DFT results

formula	system	method	length of the Ga-C bond before it breaks [Å]
otherwise clean GaAs(110)	reaction Ga(CH3)2* → GaCH3* + CH3(g) (desorption of a radical) at a surface As atom, 1.35 nm² cell	r2SCAN+rVV10	1.96
otherwise uncovered (110) surface of AlAs	reaction Ga(CH3)2* → GaCH3* + CH3(g) (desorption of a radical) at a surface As atom, in-plane supercell area 1.36 nm²	r2SCAN+rVV10	1.96